{"formula": "NaPd2Zn3", "sg": "P6/mmm", "xc": "PBE", "cell volume per atom [Å³ per atom]": 18}